Computed values

[DFT (r2SCAN)] substitutional La on the Ti site at the C54-TiSi2(111)/Si(001) interface, 1.12×10¹⁴ cm⁻² (remark: a lone dopant may differ; an idealized interface; this method failed its lab check): n-type SBH = 0.26 eV, p-type Schottky barrier height = 0.52 eV
[r²SCAN+rVV10 with HSE06 band edges] platinum silicide (101)/tin sesquisulfide (101) stack (remark: this method failed a lab check: a barrier's change between two metals on one substrate): n-SBH = 0.62 eV, p-SBH = 0.60 eV
[r²SCAN with HSE06 band edges] boron phosphide (001) contacted by lanthanum (remark: this method failed a lab check: a barrier's change between two contacts on one III–V crystal; this method failed a lab check: a barrier's change between two nitrides or other such compounds on Si or Ge): n-SBH = 0.83 eV, p-SBH = 1.12 eV
[r²SCAN with HSE06 band edges] diamond (111) contacted by Pd5In3 (remark: this method failed its lab check): n-SBH = 3.97 eV, p-SBH = 1.33 eV
[r²SCAN+rVV10 with HSE06 band edges] Pm-3m YPd3(110) on P-4m2 InGaAs2(100) [zincblende (110)] (remark: this method failed a lab check: a barrier's change between two metals on one substrate): n-SBH = 0.28 eV, p-SBH = 0.28 eV
[r²SCAN+rVV10 with HSE06 band edges] Cu3Au(111) on SrMoO4(001) (scheelite structure): n-SBH = 1.09 eV
[r²SCAN with HSE06 band edges] germanium (111) contacted by Cu2As (remark: this method failed its lab check): n-SBH = 0.46 eV, p-SBH = 0.20 eV
[r²SCAN with HSE06 band edges] 3C-SiC (110) contacted by ErAu2 (remark: this method failed its lab check; 4f levels left out): n-SBH = 0.74 eV, p-SBH = 1.49 eV
[r²SCAN+rVV10 with HSE06 band edges] actinium (100)/La4Ti3O12 (10-14) stack (remark: this method failed a lab check: a barrier's change between two metals on one substrate): n-SBH = 0.48 eV, p-SBH = 4.02 eV
[r²SCAN with HSE06 band edges] gallium nitride (0001) contacted by Sn4As3 (remark: this method failed its lab check): n-SBH = 0.48 eV, p-SBH = 2.67 eV
[r²SCAN+rVV10 with HSE06 band edges] Pm-3n Nb3Sn(100) on F-43m BeS(100) (remark: this method failed a lab check: a barrier's change between two metals on one substrate): n-SBH = 1.52 eV, p-SBH = 2.56 eV
[r²SCAN+rVV10 with HSE06 band edges] scandium antimonide (100)/chromium nitride (100) stack (remark: this method failed a lab check: a barrier's change between two metals on one substrate): n-SBH = 0.52 eV, p-SBH = 1.10 eV
[r²SCAN+rVV10 with HSE06 band edges] rhodium (111)/α-cristobalite-type silica (001) interface: n-SBH = 3.76 eV
[r²SCAN with hybrid band edges] a-Tm0.6Ga0.4O1.5/InGaAs2 heterojunction (remark: a learned potential made the glass; this method failed its lab check; 4f levels left out): electron tunneling barrier = 2.121 eV, hole tunneling barrier = 2.596 eV
[r²SCAN with hybrid band edges] a-Mg0.8Ta0.2O1.3/SiGe3 heterojunction (remark: a learned potential made the glass; this method failed its lab check): electron tunneling barrier = 2.367 eV, hole tunneling barrier = 2.953 eV
[r²SCAN+rVV10 with HSE06 band edges] monolayer platinum disulfide in contact with Td-WTe2 (remark: this method failed a lab check: a barrier's change between two contacts, against spectra): n-SBH = 0.608 eV, p-SBH = 2.043 eV
[r²SCAN with HSE06 band edges] indium arsenide (110) contacted by beryllium (remark: this method failed a lab check: a barrier's change between two contacts on one III–V crystal; this method failed a lab check: a barrier's change between two nitrides or other such compounds on Si or Ge): n-SBH = -0.74 eV, p-SBH = 0.99 eV
[r²SCAN with HSE06 band edges] SiGe (001) contacted by HfGa3 (remark: this method failed its lab check): n-SBH = 0.48 eV, p-SBH = 0.55 eV
[r²SCAN with HSE06 band edges] α-Ga2O3 (0001) contacted by barium (remark: this method failed its lab check): n-SBH = -0.29 eV, p-SBH = 4.92 eV
[r²SCAN+rVV10 with HSE06 band edges] Pb(111) on Al2O3(0001) (corundum structure): n-SBH = 5.01 eV
[r²SCAN with HSE06 band edges] NiSi on Si(001), with segregated Ga (remark: this method failed its lab check): n-SBH = 0.58 eV, p-SBH = 0.54 eV
[r²SCAN+rVV10 with HSE06 band edges] Ir(001) on TiO2(001) (brookite structure): n-SBH = 0.84 eV
[r²SCAN+rVV10 with HSE06 band edges] tantalum hemicarbide (01-11)/tetragonal germanium dioxide (100) stack (remark: this method failed a lab check: a barrier's change between two metals on one substrate): n-SBH = 0.16 eV, p-SBH = 3.59 eV
[r²SCAN+rVV10 with HSE06 band edges] tungsten disilicide (110)/beryllium carbide (111) stack (remark: this method failed a lab check: a barrier's change between two metals on one substrate): n-SBH = 1.25 eV, p-SBH = 0.66 eV
[r²SCAN with HSE06 band edges] cadmium sulfide (000-1) contacted by antimony (remark: this method failed a lab check: a barrier's change between two contacts on one III–V crystal; this method failed a lab check: a barrier's change between two nitrides or other such compounds on Si or Ge): n-SBH = 1.34 eV, p-SBH = 0.82 eV
[r²SCAN+rVV10 with HSE06 band edges] Pm-3m PrHg(100) on Cm InGa3N4(010) [wurtzite (11-20)] (remark: this method failed a lab check: a barrier's change between two metals on one substrate; 4f levels left out): n-SBH = 0.53 eV, p-SBH = 1.66 eV
[r²SCAN+rVV10 with HSE06 band edges] Cu(111) on Si3N4(0001) (β-silicon nitride structure): n-SBH = 3.94 eV
[r²SCAN with HSE06 band edges] Hf on 6H-SiC(0001) (remark: this method failed its lab check): n-SBH = 0.75 eV, p-SBH = 2.16 eV [observed: Hf on SiC (6H): Schottky barrier for electrons 0.97 eV (n-type, I-V)]
[r²SCAN+rVV10 with HSE06 band edges] Ni3Sn4 (100)/copper zinc germanium sulfide (001) stack (remark: this method failed a lab check: a barrier's change between two metals on one substrate): n-SBH = 0.60 eV, p-SBH = 1.06 eV
[r²SCAN with HSE06 band edges] 3C-SiC (001) contacted by niobium dihydride (remark: this method failed its lab check): n-SBH = 0.87 eV, p-SBH = 1.35 eV
[r²SCAN with HSE06 band edges] IrSi on Si(110), with segregated P (remark: this method failed its lab check): n-SBH = 0.35 eV, p-SBH = 0.77 eV
[r²SCAN with HSE06 band edges] AlGaN2 (000-1) contacted by gadolinium (remark: this method failed its lab check; 4f levels left out): n-SBH = 1.07 eV, p-SBH = 3.11 eV